Simulation summary

monoclinic MnGeF4 (C2/c)
functional: DFT-HSE06
electron effective mass m*: 1.26 m₀

monoclinic Si6H14O5 (C2), at a pressure of 3 GPa
functional: r2SCAN+D3(BJ)
electron effective mass m*: 1.03 m₀

Sr4Sn3O10 (I4/mmm)
functional: r2SCAN+rVV10
electron effective mass m*: 0.32 m₀

C28F14S2 (P-1)
functional: rVV10
remark: doubtful
electron effective mass m*: 5.09 m₀

SnC (P63mc), -1.6% uniaxial strain along [11-20]
functional: TPSS
electron effective mass m*: 0.07 m₀

trigonal ordered In0.5Al0.5WO4 (P-3m1)
functional: AM05
remark: doubtful
electron effective mass m*: 2.33 m₀

fcc Ar
functional: DFT (LDA)
electron effective mass m*: 0.60 m₀
lab value: electron mass 0.45 m_e (solid, from Wannier series of methyl iodide impurity, impurity absorption spectra)

monoclinic Li2ZnSiSe2Te2 (C2)
functional: DFT-HSE06
remark: doubtful
electron effective mass m*: 0.28 m₀

Pb4SrTe5 (R-3m), -1.6% biaxial strain in the (0001) plane
functional: DFT-r2SCAN
electron effective mass m*: 0.20 m₀

orthorhombic AgCNSe (Pnnm), under biaxial strain of +2.4% in the (010) plane
functional: DFT-r2SCAN
electron effective mass m*: 0.47 m₀

tetragonal Al2Te3 (I41md)
functional: vdW-DF2
electron effective mass m*: 0.42 m₀

monoclinic K3Ag2AuAs2 (C2/m), under biaxial strain of +1.2% in the (001) plane
functional: DFT-PBEsol
electron effective mass m*: 0.25 m₀